Simulation summary

| Crystal | Symmetry | Method | Remark | Energy of mixing ΔE_mix (reference states: In₆PAs₅ and In₆PSb₅, both in space group C222) [meV per atom] |
|---|---|---|---|---|
| In₆PSb₃As₂ | C2 | LDA | doubtful: it includes the strain energy of another functional's geometry | 6.908 |